| formula | symmetry | method | result |
|---|---|---|---|
| monoclinic intermetallic HfTi4Ir | C2/m, no. 12 | r²SCAN | C44 72.3 GPa; C55 76.3 GPa; C66 75.0 GPa; C15 11.1 GPa; C25 -8.1 GPa; C35 -17.4 GPa |
| monoclinic TiSnO3 (titanium tin oxide) | P2_1/m, no. 11 | r2SCAN+rVV10 | C11 80.5 GPa; C12 44.0 GPa; C13 9.3 GPa; C22 148 GPa; C23 26.0 GPa; C33 99.0 GPa |
| Ba2BiTaO6 | C2/m | r²SCAN | C46 -2.7 GPa |
| ZnAl8 | I4/mmm | r²SCAN | C11 156 GPa; C12 63.4 GPa; C13 59.7 GPa; C33 158 GPa; C44 47.1 GPa; C66 41.3 GPa |
| orthorhombic Sr2MoO4 (strontium molybdenum oxide) | Immm, no. 71 | r2SCAN+U | C44 66.4 GPa; C55 61.9 GPa; C66 56.0 GPa |
| monoclinic K1 P2 Sb1 Se6 | P2_1, no. 4 | r2SCAN+rVV10 | C44 16.7 GPa; C55 13.0 GPa; C66 10.4 GPa; C15 2.0 GPa; C25 -0.5 GPa; C35 2.7 GPa |
| cubic intermetallic Sr3Pd6Sn2 | Im-3m, no. 229 | r²SCAN | C11 94.9 GPa; C12 50.0 GPa; C44 36.8 GPa |
| orthorhombic intermetallic YAg2Zn | Cmcm, no. 63 | r²SCAN | C11 73.9 GPa; C12 67.4 GPa; C13 64.7 GPa; C22 128 GPa; C23 80.9 GPa; C33 115 GPa |
| monoclinic intermetallic V4Ru5Ir | C2/m, no. 12 | r²SCAN | C44 147 GPa; C55 118 GPa; C66 157 GPa; C15 20.3 GPa; C25 3.9 GPa; C35 -28.6 GPa |
| hexagonal Au1 Pt1 Rh1 Zn3 Zr3 | P-6, no. 174 | r²SCAN | C11 232 GPa; C12 113 GPa; C13 123 GPa; C33 172 GPa; C44 68.2 GPa |
| tetragonal intermetallic Ti2Pd3Au | P4mm, no. 99 | r²SCAN | C11 213 GPa; C12 179 GPa; C13 139 GPa; C33 269 GPa; C44 73.5 GPa; C66 111 GPa |
| hexagonal intermetallic LaPt5 | P6/mmm, no. 191 | r²SCAN | C11 281 GPa; C12 144 GPa; C13 138 GPa; C33 359 GPa; C44 75.7 GPa |